Simulation summary

Formula & Case & Functional & Remark & Core-level Cl 2p3/2 binding energy (from the vacuum level of the adsorbate-free surface, calibrated to one measured line) [eV] \\
\hline
monoclinic HfO$_2$(-111) hydroxylated to 2.3 bridged and 2.3 terminal OH groups/nm² & Cl atom (in CH3Cl2Si; bonded to Si; accepting an H bond from O) of reacted SiMeCl3 (split into CH3Cl2Si (on Hf and O) and Cl (on Hf)), adsorbate coverage of 0.76 per nm² & PBEsol ΔSCF on r2SCAN+rVV10 geometries & its lab check passed, but had no case like this; other products may be lower & 205.15 \\